DFT results

formula & functional & remark & reaction energy relative to isolated adsorbed species, without coadsorbate interactions [eV] \\
\hline
elementary step Ru(CH$_3$C(CH$_2$)C(CH$_2$)CH$_2$)(ads) → Ru(ads) + CH$_3$C(CH$_2$)C(CH$_2$)CH$_2$(ads) on the Ru(10-15) surface & rev-vdW-DF2 & this method puts whole depositions too far uphill & 0.20 \\